Calculated properties

formula	space group	system	theory	remark	result
boron nitride	-	two-dimensional crystal	GFN1-xTB (tight binding)	-	lowest zone-center optical phonon frequency (negative if imaginary) 695.3 cm^-1
RhPb	P6$_3$/mmc, No. 194	keeping the RhSn lattice	PBE	-	lowest zone-center optical phonon frequency (negative if imaginary) 117.4 cm^-1
alpha-tin monoxide	-	-1.5% (001) biaxial strain	PBE+D3(BJ)	-	lowest zone-center optical phonon frequency (negative if imaginary) 113.5 cm^-1
SrPbZrTiO6	F-43m	-	PET-OMat-S (machine-learned potential)	-	lowest zone-center optical phonon frequency (negative if imaginary) -132.1 cm^-1
Mg$_3$CdZn$_2$Se$_6$	P3m1, No. 156	shear strain of +1.12% between the [1$\bar{1}$00] and [0001] directions	PBE	-	lowest zone-center optical phonon frequency (negative if imaginary) 25.71 cm^-1
AgAl	Pmmn, No. 59	+2.4% (010) biaxial strain, out-of-plane dimension fixed	EAM (force field)	doubtful: it relaxed to a cell whose proportions differ from the given one's by over 8%	lowest zone-center optical phonon frequency (negative if imaginary) 71.36 cm^-1
Mg$_2$ZrGeO$_6$	R3, No. 146	-	rigid-ion Morse (force field)	-	lowest zone-center optical phonon frequency (negative if imaginary) 198.3 cm^-1
LaYTaNbO$_8$	P2, No. 3	-	MACE-MPA-0 (machine-learned potential)	-	lowest zone-center optical phonon frequency (negative if imaginary) 99.59 cm^-1
InGaAlAs$_3$	P3m1, No. 156	-	PBEsol	-	lowest zone-center optical phonon frequency (negative if imaginary) 42.39 cm^-1
CuPt-ordered In$_{0.5}$Ga$_{0.5}$Sb	R3m, No. 160	+1.2% (0001) biaxial strain	PBE	-	lowest zone-center optical phonon frequency (negative if imaginary) 36.76 cm^-1
Sb$_2$STe$_2$	-	two-dimensional crystal, under an in-plane biaxial strain of +0.75%	PBEsol	-	lowest zone-center optical phonon frequency (negative if imaginary) 48.51 cm^-1
tantalum phosphide	I4$_1$md, No. 109	ε_[100] = -1.6%, uniaxial	r2SCAN	-	lowest zone-center optical phonon frequency (negative if imaginary) 141.2 cm^-1
wurtzite indium phosphide	-	ε_[0001] = +4.5%, uniaxial	PBE	-	lowest zone-center optical phonon frequency (negative if imaginary) 55.75 cm^-1
Mg$_3$CdZn$_2$O$_6$	P3m1, No. 156	-	SevenNet-l3i5 (machine-learned potential)	-	lowest zone-center optical phonon frequency (negative if imaginary) 45.03 cm^-1
wurtzite BAs	P63mc	-	PBEsol	-	lowest zone-center optical phonon frequency (negative if imaginary) 130.3 cm^-1; relative permittivity ε$_r$ (electronic contribution, averaged over directions) 9.718
LuYO$_3$	P3m1, No. 156	keeping the LaYO$_3$ lattice	LDA	-	lowest zone-center optical phonon frequency (negative if imaginary) 88.70 cm^-1; relative permittivity ε$_r$ (electronic contribution, averaged over directions) 4.419; long-wavelength refractive index n$_∞$ averaged over polarisation directions 2.102; optical birefringence (extraordinary minus ordinary) -0.014